First-principles data

r²SCAN with HSE06 band edges gives interstitial gold in sinoite (Si2ON2) (remark: a lower state may be missing; spin-orbit coupling matters here, and is left out; less sure for a partly filled d or f shell; a charge may not be stable; the carriers may be the host's own; an unsure finite-size correction; the host's gap may be too narrow) a (2+/+) thermodynamic transition level above the valence band edge of 0.09 eV and a (2+/+) thermodynamic transition level below the conduction band edge of 6.52 eV.
HSE06 gives a nitrogen-for-oxygen substitution in B4 ZnO (charge -1) a smallest eigenvalue of the on-site force-constant matrix of N of 17.9 eV/Å², an intermediate principal on-site spring constant k_mid of nitrogen of 19.4 eV/Å² and a largest eigenvalue of the on-site force-constant matrix of N of 19.4 eV/Å².
r²SCAN+rVV10 gives Ge(100) slab with F surface coverage of 3.1 atoms per square nanometre, built from the bare p(2×2) surface with buckled dimers (1.28 nm² cell) (remark: from a provisional projection) a mean ICOHP of the intact Ge–Ge back bonds before modification, for surface Ge bonded to 1 F of the added atoms of -4.86 eV and a final-state average ICOHP of the unbroken back bonds to Ge of surface Ge atoms having 1 added F neighbours of -5.04 eV.
r²SCAN-D4/SMD//B3LYP-D4 with no outer waters predicts that the aqueous conversion of [In(H3SiO4)2(H2O)4]⁺ (octahedral, singlet, ligand bound by 2 O, protonated at O ×6) to [In(H3SiO4)2(H2O)5]⁺ (pentagonal bipyramidal, singlet, ligand bound by 2 O, protonated at O ×6) (balanced by liquid water; ligand, in any protonation state: silicate) (remark: not checked against measurements) has a standard Gibbs energy change at 25 °C of 19.5 kJ/mol.
LAK on r²SCAN geometries predicts that an O atom (bonded to 2 Ga and 1 Zn at 1.81 to 1.96 Å) in amorphous InGaZnO4 (defect-free, quenched sample 3) (remark: such values missed their lab check; a learned potential made the glass) has an electric quadrupole coupling constant C_Q of the O-17 nucleus of 5.48 MHz.
HSE06 ΔSCF on r²SCAN geometries gives an O atom (neighbours Ga at 1.83 Å (which has 4 O), Ga at 1.85 Å (4 O), Ga at 2.10 Å (5 O); 3.38 Å from the defect) at an O vacancy holding one H (charge +1; as H on metal; the missing O was bonded to 3 Ga; nearest metals Ga at 1.8 Å, Ga at 1.9 Å, Ga at 2.4 Å, Ga at 3.3 Å and Ga at 3.6 Å) in amorphous form of Ga2O3 (remark: not checked against measurements; a learned potential made the glass; without the cell's charged background, about 0.2 eV higher per unit of positive charge) an O 1s chemical shift in binding energy, referenced to the average of all O sites in the defect-free film of 0.24 eV.
HSE06-D3(BJ)//r²SCAN+rVV10 predicts that the reaction O-H* + Hf(NMe2)4 → O-Hf(NMe2)3* + HNMe2 (Hf(NMe2)4 = tetrakis(dimethylamido)hafnium) at a full inhibitor layer of butanal (bound by butanal + H* → C4H9O*; 3.0 per nm²) on hydroxylated monoclinic ZrO2(-111), with 4.5 bridging OH per nm² (1.33 nm² cell) (remark: not checked against measurements; an unconfirmed saddle) has an apparent activation energy relative to the separated reactants of 0.36 eV, an energy barrier with respect to the adsorbed state of 1.21 eV and a transition-state energy difference between the inhibited and uninhibited surfaces (inhibited − uninhibited, each at its best site) of 3.06 eV.
r2SCAN gives interstitial oxygen in wurtzite GaN in P6_3mc (charge 0, Cs symmetry, atom: the defect's O, with 1 N and 2 Ga as neighbours) an on-site force constant along the stiffest axis (all other atoms fixed) of 40.4 eV/Å², an on-site force constant along the intermediate principal axis (all other atoms fixed) of 17.9 eV/Å² and an on-site IFC (softest axis, other atoms fixed) of 1.97 eV/Å².
r²SCAN+rVV10 predicts that the reaction Si-Si + H2O → Si-OH + H-Si of one molecule with one Si-Si bond in hydrogenated amorphous silicon, with 10% H (modelled as H12Si108) (at one 2.34 Å bond picked as typical, with the attacked Si bonded to 4 Si, and the leaving Si to 4 Si at angles of 106°, 106° and 109° to the bond, at the transition state) (remark: a learned potential made the glass; other bonds change too; the highest of 2 saddles; a higher saddle may lie on the way) has a net charge on the attacked Si by Bader partitioning of 0.00 e, a Bader charge q(Si) of the leaving atom of 0.04 e, a Bader charge of the oxygen from the molecule of -1.36 e and a partial charge (Bader) on the transferred H of -0.30 e.
LAK on r²SCAN geometries predicts that an O atom (bonded to 1 In, 1 Ga and 1 Zn; 3.20 Å from the defect) at an O vacancy (charge +2; the missing O was bonded to 2 In and 1 Ga; nearest metals Ga at 2.2 Å, In at 2.5 Å, In at 2.6 Å, Ga at 3.1 Å and In at 3.4 Å) in amorphous In-Ga-Zn oxide (In:Ga:Zn = 1:4:1) (remark: such values missed their lab check; a learned potential made the glass) has an electric quadrupole coupling constant C_Q of the O-17 nucleus of 5.20 MHz.
transition-state theory on r²SCAN+rVV10 predicts that the reaction Si2H6(g) → Si2H5* + H* (dissociative adsorption; Si2H5 goes to the Ge atom and H to the Sn atom) at the two atoms of one dimer (bare Ge and bare Sn) on H-terminated Ge(001)-(2×1) except at the reaction site (2.56 nm² cell) (remark: this method missed its lab check on barriers; a lower path may exist) has a log10 of the rate in s⁻¹ per unoccupied site for gas-phase reactant at 1 Torr crossing the barrier at 300 °C of -1.0, a log10 of the rate in s⁻¹ per unoccupied site for gas-phase reactant at 1 Torr crossing the barrier at 400 °C of -0.5, a log10 of the rate in s⁻¹ per unoccupied site for gas-phase reactant at 1 Torr crossing the barrier at 500 °C of -0.1, a log10(k/s⁻¹) from the adsorbed state at 300 °C of 6.0, a log10(k/s⁻¹) from the adsorbed state at 400 °C of 7.0 and a log10(k/s⁻¹) from the adsorbed state at 500 °C of 7.7.
B2GP-PLYP-D3(BJ)//ωB97X-D3(BJ) gives the gas-phase dissociative ionization e⁻ + MgCl(NMe2) → MgCl⁺ + NMe2 + 2 e⁻ (remark: not checked against measurements) a reaction threshold energy from thermochemistry at 0 K of 10.58 eV.